Calculated properties

transition state of the gas-phase reaction Ru(C2H5)Cp(CO)2 + Si(NH2)4 → Ru(NHSi(NH2)3)Cp(CO)2 + C2H6, singlet path; second reactant: a molecular model of an amino group; surface modeled: silicon nitride / ωB97X-D3(BJ) (remark: another of the model's groups binds in the highest saddle, which may lie too low) / bond-breaking Ru···C distance: 2.33 Å / Ru–C Mayer BO (bond being broken): 0.50 / bond-breaking H···N distance: 1.37 Å / H–N Mayer BO (bond being broken): 0.28 / r_Ru–N (forming bond): 2.16 Å / Mayer bond order of the forming Ru-N bond: 0.39
transition state of the gas-phase protolysis Ru(EtCp)(dmpd) + HI → Ru(EtCp)I + Hdmpd, singlet path, step 2 of 2; Hdmpd: 2,4-dimethyl-1,3-pentadiene, dmpd: 2,4-dimethylpentadienyl / ωB97X-D3(BJ) / scissile Ru–C bond distance: 2.17 Å / Mayer bond order for the ruthenium–carbon bond that undergoes cleavage in the reaction: 2.33 / scissile H–I bond distance: 2.63 Å / Mayer bond order for the hydrogen–iodine bond that undergoes cleavage in the reaction: 0.13 / distance between the Ru and I atoms that become bonded in the reaction: 3.61 Å / MBO(Ru–I) for the bond formed during the reaction: 0.24